a-InGaZnO (In:Ga:Zn = 5:1:3), O atom (neighbours Zn at 1.91 Å (which has 4 O), In at 2.10 Å (5 O), Zn at 2.19 Å (5 O), In at 2.34 Å (6 O)), defect-free quenched configuration #4, spectral broadening 1 eV, measured ZnO peak used as the energy calibration standard / LAK with a full core hole on r2SCAN geometries (remark: not checked against measurements; a learned potential made the glass) / oxygen K-edge photoabsorption cross section at peak 1 of 4: 0.87 Mb / σ_peak (O K-edge, 2nd of 4 peaks): 0.64 Mb / σ_abs at the 3rd of 4 O K-edge peaks: 0.54 Mb / σ_peak (O K-edge, peak 4 of 4): 0.48 Mb
F/W(110) at a coverage of 4.7 atoms/nm², recoil ejection of F from the surface, primary knock-on atom F in the topmost position, 2 F–W bonds to the slab, directed along the normal toward vacuum, 0.85 nm² cell, 0 K / r²SCAN / mean length of its F-W bonds to the surface (before the kick): 2.12 Å / Bader charge on the kicked F atom before the kick: -0.68 e / average net atomic charge (Bader) per W atom bonded to it before the recoil is applied: 0.29 e
gaseous SiCpH2⁻, rearranged, anion of: (cyclopentadienyl)dihydridosilicon / ωB97M-V//ωB97X-D3(BJ) / spin multiplicity of the ground state: 1
monoclinic HfO₂ [No. 14], Cuᵢ center, charge 0, spin 1/2, about C1 symmetry, nucleus: Hf with 7 O at 2.05 to 2.24 Å, 4.83 Å from the atom with the most spin / HSE06 (remark: this charge is never the stable one) / site spin magnetisation (Voronoi-cell integration): 0.012 electrons / l = 0 projected spin population in the atom's PAW sphere: 0.001 electrons / d-orbital spin population in the atom's PAW sphere: 0.010 electrons
HCO* → CH* + O* on Rh(111) precovered with 7.9 O/nm², slab cell with a surface area of 1.01 nm² / RPBE//rev-vdW-DF2 (remark: the layer rearranges into a higher form than its reference, and a lower one may exist; the search may have missed a lower arrangement of the layer) / transition-state energy relative to the adsorbed reactant: 2.05 eV / reverse activation energy relative to the separately adsorbed products: 1.22 eV / transition-state destabilisation relative to the clean surface, both energies referenced to the gas (positive = less stable): 1.60 eV
the reaction SiBrCl* → SiBr* + Cl* on Si-terminated hexagonal MoSi2(10-11) / r2SCAN+rVV10//rev-vdW-DF2 (remark: the same calculation in rev-vdW-DF2 missed its lab check) / transition-state energy relative to the adsorbed reactant: 0.30 eV
the gas-phase dissociative electron attachment e⁻ + tBuI → CH3CICH3⁻ + CH3, parent molecule: tert-butyl iodide / ωB97M-V//ωB97X-D3(BJ) (remark: not checked against measurements) / reaction threshold energy from thermochemistry at 0 K: 2.84 eV
•Si≡C3 defect near the SiO₂/4H-SiC(112̄0) interface, 0.8 Å into the 4H-SiC from interface 2, total charge 0, reaction: Si-H → bare Si + H in a nearby bond / HISS + transition-state theory with a kT/h prefactor (remark: one path at one site in one model; the bonds that change differ from those named; an end point may not be fully relaxed; a higher saddle may be missing; more than one step, with one saddle converged; the same calculation in HSE06 missed its lab check) / log10(kf/s⁻¹) with zero-point energy correction at 125 °C: -43.3 / log10(kf/s⁻¹) with zero-point energy correction at 400 °C: -20.1
V_O defect in amorphous Ga-Zn oxide, Ga/Zn = 5/1, simulation cell of 174 atoms, sample ID 8 / HISS (remark: a learned potential made the glass; not checked against measurements) / defect level +2/0 below EC (positive = below the CBM), with each charge state at its minimum-energy site: 0.57 eV
hydroxyl-covered (0001) face of alpha-Al₂O₃ bearing 15.3 bridged OH groups per square nanometre, F atom (bonded to Al; accepting 2 H bonds from O) of intact adsorbed AlMe2F, surface concentration Γ = 0.73 nm⁻² / r2SCAN+rVV10 / F–Al bond length: 1.72 Å / shortest accepted hydrogen-bond distance r(H···A) with O as donor: 1.75 Å / z − z(top heavy atom of the adsorbate-free surface): 2.2 Å
Ga₂Pd₂La [No. 129], crystal structure from r2SCAN / LAK + Boltzmann transport with a constant relaxation time (remark: the same calculation in r2SCAN missed its lab check on Hall coefficients for a constant mean free path; a lower, magnetic state may exist; the mean Hall coefficient's sign depends on the scattering that is assumed; so anisotropic that a polycrystal's value can lie far from the mean) / ordinary low-field Hall coefficient RH for B ∥ a at 295 K (negative for electrons): 0.497 ×10⁻¹⁰ m³/C / ordinary Hall coefficient R0 in the low-field limit (T = 295 K, H ∥ c, negative for electrons): 1.11 ×10⁻¹⁰ m³/C / directional mean of the ordinary Hall coefficient for ωcτ ≪ 1 at 295 K (RH < 0 for electrons): 0.703 ×10⁻¹⁰ m³/C
chd adsorbed on Ru(0001) precovered with 1.9 C6H6 per nm², 1.59 nm² cell, chd: 1,3-cyclohexadiene / rev-vdW-DF2 (remark: this method missed its lab check on clean surfaces) / adsorbate binding energy (negative = attractive): -1.80 eV
organosilicate glass (SiCOH) with two methyl groups to three Si (modelled as Si27C18O45H54), one NO molecule, at one cell's bottleneck, centred 1.68 Å from the nearest atom of the undisturbed glass, closest contact N to H 2.51 Å / r2SCAN+rVV10 (remark: the glass is a bond-switching model; the search can miss sites where the gas takes an electron or reacts; one of the path's saddles is unconfirmed, so the barrier may be too low; the top is approximate, as no saddle converged) / hop distance over the barrier: 3.9 Å / maximum net host-atom displacement Δr_max for the jump: 1.9 Å / energy barrier for that single jump from its higher-energy side at coarser settings: 0.06 eV / saddle-point energy of that single hop relative to its lower-energy endpoint (lower-precision settings): 0.22 eV
CH₃O* dissociation to HCHO* + H* on the (110) face of the γ phase of TiAl, Al-terminated / harmonic transition-state theory on RPBE//rev-vdW-DF2 / log10 of the forward rate constant in s⁻¹ at 200 °C: -4.7 / log10 of the forward rate constant in s⁻¹ at 300 °C: -1.8 / log10 of the forward rate constant in s⁻¹ at 400 °C: 0.2 / base-10 logarithm of the per-site reverse rate constant in s⁻¹ at 300 °C and unit coverages: 0.7
NH₂- and NH-covered beta-phase Si₃N₄(0001) (6.0 and 6.0 per nm², respectively), adsorbed product of the step Ru(chd)(CO)3 → Ru(chd)(CO)2* + CO (chd = 1,3-cyclohexadiene), surface concentration Γ = 0.67 nm⁻² / r2SCAN on r2SCAN+rVV10 geometries (remark: the product may have lower forms) / change in vacuum level on adsorption (after minus before): 0.64 eV
beta-Ga₂O₃, Hᵢ–v_Ga complex, charge -1, at a 4-fold site of Ga, Cs symmetry, local vibrational mode: the 2nd highest of 2, a bend or wag of H across its bond to O / RPBE at r2SCAN's lattice / harm. freq.: 885 cm-1
reaction IrF₆* + H* → IrF₅* + HF* on the Ir(111) surface / harmonic transition-state theory on optB88-vdW//rev-vdW-DF2 (remark: the same calculation in rev-vdW-DF2 missed its lab check on barriers; the saddle is only one stage's, and another may be higher; DFT didn't follow the whole path) / log10 of the forward reaction rate per site in s⁻¹ at unit coverages and 200 °C: 3.1 / log10 of the forward reaction rate per site in s⁻¹ at unit coverages and 300 °C: 4.7 / log10 of the forward reaction rate per site in s⁻¹ at unit coverages and 400 °C: 5.9 / base-10 logarithm of the per-site reverse rate constant in s⁻¹ at 300 °C and unit coverages: -1.8
clean TiN (100) facet, reaction Hf(OiPr)4 → C12H27HfO4* + H* (by C-H scission, with the H going to the surface's N; Hf(OiPr)4 = tetraisopropoxohafnium), cell footprint 1.78 nm², gas pressure set to 10 Pa / transition-state theory on r2SCAN+rVV10 (remark: this method missed its lab check on sticking probabilities; the product can fall back, so it assumes a further step that takes 1 s) / log10 of net reaction events per site per second at 150 °C, disregarding competing reactions: -12.8 / log10 of net reaction events per site per second at 250 °C, disregarding competing reactions: -10.4 / log10 of net reaction events per site per second at 350 °C, disregarding competing reactions: -8.8 / log10 of net reaction events per site per second at 450 °C, disregarding competing reactions: -7.7
Ru on Hf's site in free-standing monolayer 1T-HfS2 / HSE06 (remark: a charge is only barely stable) / ground-state charge for electron chemical potential at midgap: -1 e / upper limit of the stable charge-state range: 1 e / lowest thermodynamically stable charge state: -2 e
one Cl atom filling a single Si vacancy in the uppermost plane of the Co/Si-terminated CoSi (100) facet, Cl displaced from the lattice site after relaxation / BEEF-vdW on rescaled rev-vdW-DF2 geometries (remark: the same calculation in rev-vdW-DF2 missed its lab check on pure metals; the clean slab may be magnetic) / formation energy of substitutional Cl on the Si site relative to HCl(g) − 1/2 H₂(g) and Si(s): 0.51 eV
AlN, Agᵢ center, under the most favourable growth conditions for the dopant, Δμ_Ag = 0 eV relative to the elemental phase / r2SCAN with HSE06 band edges (remark: a lower state may be missing; the defect may not keep this charge in a larger cell; an unsure finite-size correction; not checked against measurements) / defect formation energy of the +3 charge state for EF at the valence band edge: 4.47 eV
a-InGaZnO (In:Ga:Zn = 2:1:2), Zn atom (bonded to 4 O; 3.72 Å from the defect) at interstitial H (charge -1; as H on metal; nearest metals Zn at 1.6 Å, Ga at 1.8 Å, In at 3.0 Å, Zn at 3.5 Å and In at 3.5 Å) / r²SCAN (remark: not checked against measurements; a learned potential made the glass; usually not the lowest form at this charge; includes a lasting rearrangement of the glass; without the cell's charged background, about 0.2 eV higher per unit of positive charge; with the core hole its sign may differ) / Zn 1s XPS binding energy shift (initial-state approximation) referenced to the mean of all Zn sites in the defect-free film: -0.12 eV / initial-state Zn 1s core-level binding energy shift relative to the same atom in the defect-free structure: 0.14 eV
TiO₂:In,H (rutile, 2 In_Ti + 2 H_i in 8 f.u.), lowest arrangement found, stress-free, space group Ima2, the ideal rutile cell's axes a ≤ b, single domain at 0 K and fixed strain / LDA (remark: the same calculation in r2SCAN+rVV10 missed its lab check; undoped rutile TiO2 comes out much too soft) / minimum eigenvalue of the total (electronic + ionic) dielectric tensor: 23.4 / intermediate principal static dielectric constant: 41.4 / static relative permittivity εr (maximum principal value): 57.5
Mo(110) with 3.6×10¹⁴ cm⁻² Cl adsorbed on the terrace, etch step *MoCl4 + *Cl → MoCl5(g) (the Mo is an adatom, and takes Cl from the terrace), 1.12 nm² slab cell / r2SCAN+rVV10 (remark: not checked against measurements; a structure isn't fully relaxed; its electronic state is in doubt) / reaction energy to the adsorbed product in its most stable configuration found: 1.14 eV